Calculated properties

* AgScSeS (R3m): r²SCAN (remark: signs depend on the cell's orientation) ionic Pockels coefficient r22 -1.69 pm/V, ionic Pockels coefficient r33 0.42 pm/V, ionic Pockels coefficient r51 -1.42 pm/V, ionic Pockels coefficient r13 -1.27 pm/V
* MgTiRhAl (F-43m): r²SCAN (remark: signs depend on the cell's orientation) ionic Pockels coefficient r41 -0.22 pm/V